Calculated properties

We ran r2SCAN+rVV10 on the (101) surface of DyScSb (P4/nmm) (ending in Sb over Sc) and found that its outer atoms move out from slab middle (Sb) is -0.13 Å.
When Cu on Mg's site in MgS (F-43m) is calculated with r2SCAN with HSE06 band edges, the transition level above valence band (+1/0) is 0.70 eV, the transition level below conduction band (+1/0) is 3.83 eV, the transition level above valence band (0/-1) is 2.09 eV and the transition level below conduction band (0/-1) is 2.43 eV.
When the point defect v<sub>Zn</sub> in triclinic ZnIn<sub>2</sub>Se<sub>2</sub>S<sub>2</sub> (P1, #1) is calculated with r2SCAN+rVV10 with HSE06 band edges (remark: further charges may be stable), the transition level above valence band (+2/0) is 0.14 eV, the transition level below conduction band (+2/0) is 2.04 eV, the transition level above valence band (-1/-2) is 1.30 eV and the transition level below conduction band (-1/-2) is 0.88 eV.
We ran DFT-r2SCAN on Mo diffusing interstitially in zinc-blende ZnS (triply positive, unpaired electrons: 3) (remark: this method missed its lab check) and found that its migration barrier (in all three dimensions) is 1.27 eV.
We ran DFT-r2SCAN on the (10-11) face of trigonal Ti<sub>6</sub>Al<sub>2</sub>N (P-3m1, #164) (TiAl termination above N) and found that its work function is 3.78 eV.
When the point defect Zn<sub>i</sub> in orthorhombic BaZn<sub>2</sub>O<sub>3</sub> (Immm, #71) is calculated with DD-RSH-CAM (remark: further charges may be stable), the transition level above valence band (+2/0) is 3.76 eV and the transition level below conduction band (+2/0) is 0.65 eV.
We ran r2SCAN+rVV10 on the (100) face of triclinic C<sub>10</sub>H<sub>4</sub>O<sub>4</sub>Pb (P-1, #2) (PbO (out of PbCO<sub>3</sub>) termination above a half-occupied layer of H, C, O, CO<sub>2</sub> (out of PbCO<sub>3</sub>) and 2 C) and found that its outer atoms move out from slab middle (Pb) is -0.10 Å and its outer atoms move out from slab middle (O) is -0.05 Å.
When the (112) face of tetragonal CaWO<sub>4</sub> (I4<sub>1</sub>/a, #88) (O termination above O, from the bulk band edges) is calculated with DFT-r2SCAN, the electron affinity is 3.31 eV.
We ran DFT-r2SCAN on the (001) face of tetragonal Ca<sub>2</sub>Ni<sub>4</sub>ZnP<sub>3</sub> (P-4m2, #115) (a half-occupied layer of Ni termination above Ca) and found that its work function is 3.50 eV.
We ran DFT-r2SCAN on the (112) face of tetragonal Sc<sub>2</sub>Mg<sub>2</sub>PtAuZn<sub>2</sub> (P-4m2, #115) (Sc<sub>2</sub>Mg<sub>2</sub>PtAuZn<sub>2</sub> termination above Sc<sub>2</sub>Mg<sub>2</sub>PtAuZn<sub>2</sub>) and found that its tensile surface stress averaged over directions is 1.6 N/m.
When orthorhombic Sb<sub>2</sub>Se<sub>3</sub> is calculated with r2SCAN+rVV10 with HSE06 band edges, the p type limit above valence band is 0.09 eV and the n type limit below conduction band is 0.33 eV.
We ran r2SCAN+rVV10 on the (105) surface of Ca5Se4S (Immm) (ending in Ca5Se4S over Ca5Se4S, from the bulk band edges) and found that its ionization potential is 4.94 eV.